Computed values

gaseous MnI3⁻, sextet, anion of: manganese triiodide
functional: ωB97X-D3(BJ)
harmonic vibrational frequency of mode 1 of 6 (ascending order): 41 1/cm
harmonic vibrational frequency of mode 2 of 6 (ascending order): 43 1/cm
harmonic vibrational frequency of mode 3 of 6 (ascending order): 78 1/cm
harmonic vibrational frequency of mode 4 of 6 (ascending order): 133 1/cm
harmonic vibrational frequency of mode 5 of 6 (ascending order): 260 1/cm
harmonic vibrational frequency of mode 6 of 6 (ascending order): 261 1/cm

1L H-WSTe (Te-W-S, Te side down) on 1L WSe2 in the AbA CaC configuration, stacking written from the bottom layer up, anion sites capitalized, lattice mismatch fully accommodated by strain
functional: rev-vdW-DF2
remark: not checked against measurements
calculated bandgap energy: 0.92 eV

free-standing (101) slab of polar orthorhombic (Pca21) Hf0.5Zr0.5O2 with 4 cation layers, polarization along the c axis, alternating Hf/Zr layers, per 37 Å² surface cell: 3 adsorbed H2O per side, 1 H⁺ moved from the positive to the negative side
functional: HSE06 on r²SCAN+rVV10 geometries
remark: this method missed its lab check; sensitive to the arrangement of H; the k-mesh can miss a band edge
E_vac − E_VBM(bulk) at the positive polar surface: 7.59 eV
bulk-based ionization potential (IP) of the negative polar face: 6.36 eV

the reaction N2H4* → 2 NH2* on Ir(111) precovered with 7.8 NH per nm², 1.03 nm² cell
functional: RPBE//rev-vdW-DF2
remark: the barrier may be too high, as the path starts above the reactants' lowest state; the layer rearranges into a higher form than its reference, and a lower one may exist; any barrier to entering the layer is left out
transition-state energy relative to the gas-phase reactant: 1.03 eV

gas-phase addition MoO2(acac)2 + HCl → MoO(acac)2(OH)Cl, acac: acetylacetonate
functional: PW6B95-D3(BJ)//ωB97X-D3(BJ)
remark: not checked against measurements
enthalpy change of the reaction at 298 K: 6.5 kJ mol⁻¹

Hacac adsorbed on Si-terminated PtSi(011) (axes b < a < c), Hacac: acetylacetone (enol)
functional: r²SCAN+rVV10//rev-vdW-DF2
remark: the same calculation in rev-vdW-DF2 missed its lab check
E_ads (negative if bound): -2.40 eV
ΔEf (vs. CH4(g), H2O(g), H2(g)): 3.62 eV

Al (fcc) Σ=3 asymmetric tilt boundary, GB planes (44-5)/(-2-27), rotation axis [1-10]
functional: DFT-r2SCAN
maximum interstitial hole radius (hole center to nearest nucleus): 2.15 Å

ScGe [Cmcm], r2SCAN structure, axes c < a < b
functional: DFT-PBEsol
Sharvin conductance per unit area through the (111) plane: 0.567 ×10¹⁵ S/m²

monoclinic hafnium oxide, P-for-Hf substitution, total magnetic moment 1 μB for q = 0 and 0 μB for q = -1
functional: DD-r²SCAN + one-dimensional multiphonon theory with HSE06 coupling
remark: one charge is never the lowest (negative U); such values missed their lab check badly, and real capture can be far faster
direct nonradiative multiphonon electron capture cross section at T = 300 K, initial charge state 0: 1.6e-20 cm²

β-silicon nitride, C-C pair (C_N–C_Si), charge -3, on the N site with 3 Si at 1.73 to 1.74 Å, atom: C with 1 C at 1.37 Å, 1 N at 1.46 Å and 1 Si at 1.97 Å, part of the defect
functional: r²SCAN ΔSCF
remark: such values missed their lab check
C 1s core-level shift with respect to C_Si in the 0 charge state: -6.27 eV
initial-state contribution to the C 1s core-level shift relative to substitutional C on the Si site in charge state 0: -5.90 eV
final-state contribution to the C 1s core-level shift relative to C on the Si site in charge state 0: -0.37 eV

amorphous gallium-zinc oxide (1:5 Ga:Zn), O atom (neighbours Ga at 1.87 Å (which has 3 O), Zn at 2.04 Å (4 O), Zn at 2.04 Å (4 O), Zn at 2.14 Å (4 O); 3.43 Å from the defect) at an O vacancy (charge +1; the missing O was bonded to 1 Ga and 3 Zn; nearest metals Ga at 1.7 Å, Zn at 1.8 Å, Zn at 2.8 Å, Zn at 2.8 Å and Zn at 3.1 Å)
functional: LAK on r²SCAN geometries
remark: a learned potential made the glass; this form is never the stable one in HSE06
s-projected atomic spin population (PAW sphere): 0.004 electrons
l = 1 projected spin population in the atom's PAW augmentation sphere: 0.053 electrons

amorphous In-Ga-Zn oxide (In:Ga:Zn = 2:1:3), H atom (neighbours In at 1.75 Å (which has 4 O); nearest O at 2.44 and 2.63 Å) at interstitial H (charge -1; as H on metal; nearest metals In at 1.8 Å, In at 2.5 Å, In at 2.9 Å, In at 3.2 Å and Zn at 3.3 Å)
functional: HSE06 on r²SCAN geometries
remark: such values missed their lab check, which had only other elements; a learned potential made the glass; usually not the lowest form at this charge
C_Q(²H): 0.057 MHz
ηQ: 0.06

AlB2-type NbB2 [P6/mmm]
functional: DFT-PBEsol
lattice parameter a: 3.0958 Å
unit cell dimension c: 3.2882 Å
lab value: a = 3.09, c = 3.3 Å (hexagonal)

vacancy-compensated Lu-doped Pca2₁ ZrO2, Lu on 6.25% of cation sites and vacancies on 1.56% of O sites, no applied stress, one SQS realization with cell contents Zr30Lu2O63
functional: DFT-PBEsol
remark: not checked against measurements
lattice parameter a: 5.261 Å
b-axis lattice parameter: 5.061 Å
c-axis length: 5.094 Å

amorphous indium gallium zinc oxide with an atomic ratio of In:Ga:Zn = 3:1:2, O atom (bonded to 2 In and 1 Zn; 3.91 Å from the defect) at interstitial H (charge -1; as H on metal; nearest metals Zn at 1.7 Å, In at 2.0 Å, Ga at 2.9 Å, Zn at 2.9 Å and Zn at 3.2 Å)
functional: HSE06 on r²SCAN geometries
remark: such values missed their lab check; a learned potential made the glass; usually not the lowest form at this charge
¹⁷O quadrupole coupling constant (C_Q): -3.54 MHz

La,Gd-codoped m-ZrO2 (P21/c), 3.12% La and 3.12% Gd per cation site, compensating V_O on 1.56% of O sites, no applied stress, one SQS realization with cell contents Zr30LaGdO63
functional: HSE06 on r²SCAN+rVV10 geometries
remark: not checked against measurements; 4f levels left out
highest occupied energy level vs. that of the polar Pca2_1 polymorph, aligned on the anions: 0.00 eV
CBO with respect to the polar Pca21 phase, aligned at the anions: 0.07 eV

gas-phase dissociation ZnEt2(NCMe)⁺ → ZnEt(NCMe) + C2H5⁺, NCMe: acetonitrile
functional: ωB97M-V//ωB97X-D3(BJ)
remark: not checked against measurements
E_diss at 0 K: 3.88 eV

the aqueous equilibrium [SnF(OH)3(H2O)2] ⇌ [SnF(OH)4(H2O)]⁻ + H⁺
functional: DLPNO-CCSD(T)/CBS//B3LYP-D4 plus ωB97M-V/SMD solvation with no outer waters and a literature proton hydration energy
remark: the same calculation in ωB97M-V/SMD missed its lab check; the method's mean absolute error on like measurements is 4.4 log units
acid dissociation exponent at 25 °C: 5.3

cyclo[CH2CHCHCHCH2CHCHCH] adsorbed on the Al-terminated (001) surface of θ-CuAl2
functional: rev-vdW-DF2
d_min(C–Al), adsorbate C to surface Al: 2.17 Å
longest intra-adsorbate C-C bond length: 1.53 Å

P substituting for Ni at the Σ3 (111)[1-10] symmetric tilt grain boundary in CsCl-type NiAl, one solute atom per 0.57 nm²
functional: DFT-PBEsol
remark: not checked against measurements
segregation energy at the most stable site, relative to a substitutional site in bulk NiAl (negative = favorable segregation): -1.34 eV

CH3CH2CH3 adsorbed on Al-terminated γ-TiAl(110)
functional: optB88-vdW//rev-vdW-DF2
remark: the same calculation in rev-vdW-DF2 missed its lab check
E_ads (negative if bound): -0.32 eV
E_form using CH4 gas and H2 gas as references: 1.01 eV

palladium silicide [P-62m], Pd self-interstitial
functional: RPBE + transition-state theory with r²SCAN vibrations
remark: the same calculation in r2SCAN missed its lab check on diffusion in compounds; the vibrations may not be converged with the k-points; the crystal distorts easily, so it may depend on the cell; may be far off, as the crystal is nearly unstable; an unusually small prefactor, for which the harmonic approximation is untested
log10 of the defect diffusion coefficient along the c axis in cm²/s at 300 °C: -12.6

amorphous In-Ga-Zn oxide (In:Ga:Zn = 5:1:6), O atom (bonded to 2 In and 2 Zn; 2.92 Å from the defect) at an O vacancy holding two H (charge +2; as one H on metal and a hydroxyl; the missing O was bonded to 1 In and 3 Zn; nearest metals Zn at 1.8 Å, In at 2.0 Å, Zn at 2.4 Å, Zn at 2.4 Å and In at 3.6 Å)
functional: HSE06 on r²SCAN geometries
remark: such values missed their lab check; a learned potential made the glass; includes a lasting rearrangement of the glass; the sign means little, as η is near 1
¹⁷O quadrupole coupling constant (C_Q): 1.46 MHz

Cl loss from Si2Cl6* to give SiCl2SiCl3* and Cl* on the Si-terminated (111) facet of CoSi2 already carrying 2.7 Co adatoms per nm², surface cell area 1.12 nm²
functional: rev-vdW-DF2
remark: this method missed its lab check on clean surfaces' barriers; DFT didn't follow the whole path; the saddle is mainly another motion than the bond's breaking
reaction barrier measured from the adsorbed reactant: 0.04 eV
transition-state energy relative to the gas-phase reactant: -1.05 eV